tetragonal Sn2GaZr5(101) surface in I4/mcm, thickness t = 12.2 Å | DFT-r2SCAN | avg. NN distance rNN: 2.855 Å | extent of the slab's atomic coordinates along the surface normal: 11.07 Å | minimum interatomic distance: 2.734 Å
CuGaTe2, (110) film, about 8 Å thick, with Se for the outermost Te | DFT-PBEsol | avg. NN distance rNN: 2.461 Å | thickness t measured between outermost atomic centres: 6.573 Å | nearest-neighbor distance between a substituted site and the rest of the film: 2.329 Å
orthorhombic Pb4MgS4Se(100) surface in Imm2, thickness t = 6.1 Å | DFT-r2SCAN | avg. NN distance rNN: 2.762 Å | extent of the slab's atomic coordinates along the surface normal: 4.101 Å | minimum interatomic distance: 2.487 Å
W2B3 in Imm2, (100) surface, 12.1 Å film | DFT-r2SCAN | avg. NN distance rNN: 1.943 Å | extent of the slab's atomic coordinates along the surface normal: 10.70 Å | minimum interatomic distance: 1.665 Å
matlockite-type BiOBr, two-dimensional structure, N = 3 layers | HSE06+D3 | avg. NN distance rNN: 2.600 Å | thickness t measured between outermost atomic centres: 22.82 Å | mean spacing of neighbouring layers: 8.565 Å
AgCsCl2, film with its surfaces parallel to the (001) planes, roughly 11 Å in thickness, outermost Ag sites occupied by Cu | DFT-PBEsol | avg. NN distance rNN: 2.637 Å | thickness t measured between outermost atomic centres: 8.198 Å | nearest-neighbor distance between a substituted site and the rest of the film: 2.236 Å
Cs2VF4 in I4/mmm, (001) surface, 7.3 Å film | DFT-HSE06 (remark: not the ground state) | avg. NN distance rNN: 2.369 Å | extent of the slab's atomic coordinates along the surface normal: 4.412 Å | minimum interatomic distance: 2.073 Å
monoclinic Ag8AuPt2(001) surface in C2/m, thickness t = 6.1 Å | DFT-r2SCAN | avg. NN distance rNN: 2.772 Å | extent of the slab's atomic coordinates along the surface normal: 5.412 Å | minimum interatomic distance: 2.738 Å
Ni5Ti, film with its surfaces parallel to the (010) planes, roughly 10 Å in thickness, outermost Ni sites occupied by Cu | DFT-PBEsol | avg. NN distance rNN: 2.469 Å | thickness t measured between outermost atomic centres: 8.993 Å | nearest-neighbor distance between a substituted site and the rest of the film: 2.574 Å
Ga5P3As2 in Cm, (010) surface, 3.9 Å film | DFT-HSE06 | avg. NN distance rNN: 2.317 Å | extent of the slab's atomic coordinates along the surface normal: 2.611 Å | minimum interatomic distance: 2.287 Å
cubic PtMoVTi(110) surface in F-43m, thickness t = 6.5 Å | DFT-r2SCAN | avg. NN distance rNN: 2.606 Å | extent of the slab's atomic coordinates along the surface normal: 4.502 Å | minimum interatomic distance: 2.562 Å
cubic CeO2(111) surface, thickness t = 6.2 Å | DFT-HSE06 | avg. NN distance rNN: 2.279 Å | extent of the slab's atomic coordinates along the surface normal: 4.560 Å | minimum interatomic distance: 2.256 Å
orthorhombic ScOCl in Pmmn, two-dimensional structure, layer number N = 1 | HSE06+D3 | avg. NN distance rNN: 2.219 Å | thickness t measured between outermost atomic centres: 5.516 Å | lattice constant a: 3.461 Å | b: 3.951 Å
hexagonal In3Au2PtY3(10-10) surface in P-62m, thickness t = 13.3 Å | DFT-r2SCAN | avg. NN distance rNN: 2.863 Å | extent of the slab's atomic coordinates along the surface normal: 11.68 Å | minimum interatomic distance: 2.759 Å
orthorhombic Mg2SrO3(100) surface in Immm, thickness t = 5.0 Å | DFT-HSE06 | avg. NN distance rNN: 2.057 Å | extent of the slab's atomic coordinates along the surface normal: 3.632 Å | minimum interatomic distance: 1.914 Å
SrCaSi4 in I-4m2, (100) surface, 6.5 Å film | DFT-r2SCAN | avg. NN distance rNN: 2.572 Å | extent of the slab's atomic coordinates along the surface normal: 4.399 Å | minimum interatomic distance: 2.307 Å
rhombohedral InGe6Te8 in R-3, two-dimensional structure, N = 2 layers | r2SCAN+rVV10 | avg. NN distance rNN: 2.696 Å | thickness t measured between outermost atomic centres: 9.097 Å | mean spacing of neighbouring layers: 5.709 Å
trigonal Cu2LaP2(11-20) surface in P-3m1, thickness t = 7.9 Å | DFT-r2SCAN | avg. NN distance rNN: 2.399 Å | extent of the slab's atomic coordinates along the surface normal: 6.082 Å | minimum interatomic distance: 2.231 Å
monoclinic In2CaBa2Sb4(010) surface in C2/m, thickness t = 7.7 Å | DFT-r2SCAN | avg. NN distance rNN: 3.030 Å | extent of the slab's atomic coordinates along the surface normal: 5.822 Å | minimum interatomic distance: 2.784 Å
orthorhombic Cu2MgSiS2Se2(110) surface in Fmm2, thickness t = 11.0 Å | DFT-r2SCAN | avg. NN distance rNN: 2.244 Å | extent of the slab's atomic coordinates along the surface normal: 10.81 Å | minimum interatomic distance: 2.037 Å
orthorhombic Ta2CuO6(100) surface in Imm2, thickness t = 11.3 Å | DFT-HSE06 | avg. NN distance rNN: 1.904 Å | extent of the slab's atomic coordinates along the surface normal: 10.92 Å | minimum interatomic distance: 1.815 Å
tetragonal Pt2ZrSr(110) surface in P4/mmm, thickness t = 4.8 Å | DFT-r2SCAN | avg. NN distance rNN: 2.760 Å | extent of the slab's atomic coordinates along the surface normal: 2.893 Å | minimum interatomic distance: 2.586 Å
tetragonal NbCeO4(001) surface in I4_1/a, thickness t = 5.6 Å | DFT-PBEsol | avg. NN distance rNN: 1.934 Å | extent of the slab's atomic coordinates along the surface normal: 4.570 Å | minimum interatomic distance: 1.828 Å
trigonal MnAgSe2(11-20) surface in P-3m1, thickness t = 7.5 Å | DFT-r2SCAN | avg. NN distance rNN: 2.513 Å | extent of the slab's atomic coordinates along the surface normal: 6.233 Å | minimum interatomic distance: 2.433 Å